{"formula": "alpha-As2Te3", "sg": "C2/m", "case": "Gd on As's site, on the 4i site with 3 Te neighbours at a mean 2.67 Å, with the pure elements as reservoirs", "xc": "HSE", "remark": "a lower state may be missing; the guest's 4f shell is frozen; not checked against measurements", "defect formation energy E^f for a mid-gap Fermi level [eV]": -3.70, "favoured charge state with the Fermi energy at the middle of the band gap [e]": 0.00, "formation energy at the VBM for charge state 0 [eV]": -3.70}
{"formula": "tetragonal perovskite BaTiO₃", "case": "Nb_Ba, with the pure elements as reservoirs", "xc": "r2SCAN with HSE06 band edges", "remark": "the perfect host is probably unstable at 0 K; not checked against measurements", "defect formation energy E^f for a mid-gap Fermi level [eV]": 0.53, "favoured charge state with the Fermi energy at the middle of the band gap [e]": 3}
{"formula": "monoclinic As₂Se₃", "case": "I_Se, on the 4e site with 2 As neighbours at a mean 2.43 Å, with the pure elements as reservoirs", "xc": "r2SCAN+rVV10 with HSE06 band edges", "remark": "not checked against measurements", "defect formation energy E^f for a mid-gap Fermi level [eV]": 0.85, "favoured charge state with the Fermi energy at the middle of the band gap [e]": 1}
{"formula": "cubic Sc₂O₃", "case": "Pt_Sc, on the 24d site with 6 O neighbours at a mean 2.12 Å, with the pure elements as reservoirs", "xc": "r2SCAN with HSE06 band edges", "remark": "not checked against measurements", "defect formation energy E^f for a mid-gap Fermi level [eV]": 9.59, "favoured charge state with the Fermi energy at the middle of the band gap [e]": 0.00}